monoclinic KCr5Se8 [C2/m] was studied in r²SCAN, where its density equals 5.06 g/cm³, its energy above competing phases equals -14 meV/atom and its cohesive energy equals 3.70 eV/atom.